Calculated properties

[DFT-PBE] SnGeTeSe [#8]: lattice parameter a = 7.710 angstrom, b lattice parameter = 4.250 angstrom, unit-cell parameter c = 14.14 angstrom, crystallographic density Dx = 5.817 g/cc, mean nearest-neighbour distance = 2.808 angstrom, cell angle beta (conventional cell) = 101.4 deg
[MACE-MPA-0 (machine-learned potential)] LuGaPb [Imma] (remark: without LO-TO splitting): highest-frequency Γ mode without LO–TO splitting = 202 cm^-1
[TPSS] Sb2S3 (diantimony trisulfide), freestanding sheet: electron affinity (EA) = 5.16 eV
[DFT-PBE] Cr2PAs [#31], +3% axial strain in the [010] direction: lattice parameter a = 3.100 angstrom, b lattice parameter = 5.701 angstrom, unit-cell parameter c = 6.073 angstrom, crystallographic density Dx = 6.496 g/cc, mean nearest-neighbour distance = 2.351 angstrom, distance from phosphorus to the closest atom in its first coordination shell = 2.308 angstrom